Task: estimate the r2SCAN result for B2 titanium aluminide.
Answer: E_f -0.31 eV per atom
Measurements on TiAl (P4/mmm) find a formation enthalpy of -75 kJ/mol, or -0.39 eV/atom.

Task: estimate the PBEsol result for Mo3CrN4 (molybdenum chromium nitride) [C2/m].
Answer: E_f -0.61 eV per atom

Task: estimate the PET-OMAD-S (machine-learned potential) result for SnSi11 (tin silicide) [Pmm2].
Answer: E_f 0.04 eV per atom

Q: What does rev-vdW-DF2 give for Mo2SeTe3 [P3m1]?
A: The E_f is -0.34 eV per atom.

Q: What does PBE give for Li5SbO [F-43m] (remark: doubtful: it includes the strain energy of another functional's geometry)?
A: The E_f is -0.91 eV per atom.

Q: What does PBEsol give for In2B3As2Sb3 [Cm]?
A: The E_f is 0.22 eV per atom.

Q: What does PET-OMat-S (machine-learned potential) give for intermetallic RhCo [P-3m1]?
A: The E_f is 0.07 eV per atom.

Q: What does MACE-MPA-0 (machine-learned potential) give for AlInGa2O6 (aluminum indium gallium oxide) [R3]?
A: The E_f is -2.19 eV per atom.

Q: What does PBE give for CdHgZn2S4 (cadmium mercury zinc sulfide) [Cm]?
A: The E_f is -0.55 eV per atom.

Task: estimate the PBE+U result for TlFeO2F2 [P-1].
Answer: E_f -1.79 eV per atom

Task: estimate the optB86b-vdW result for WMo3Te8 (tungsten molybdenum telluride) [Pmm2] (remark: doubtful: it includes the strain energy of another functional's geometry).
Answer: E_f -0.19 eV per atom

Task: estimate the PBE result for HfMo2N3 [P-3m1].
Answer: E_f -0.87 eV per atom

Q: What does PET-OMat-S (machine-learned potential) give for InGaPAs [R3m]?
A: The E_f is -0.29 eV per atom.

Task: estimate the r2SCAN result for PbGe2SiO8 [P3m1] (remark: doubtful: it includes the strain energy of another functional's geometry).
Answer: E_f -1.60 eV per atom

Q: What does PET-OMat-S (machine-learned potential) give for intermetallic CoAu3 [Pm-3m] (remark: not the ground state)?
A: The E_f is 0.21 eV per atom.

Task: estimate the PBE result for cubic zirconium nitride.
Answer: E_f -1.81 eV per atom
When it is measured, the formation enthalpy is -88 kcal/mol (rock-salt, 298 K).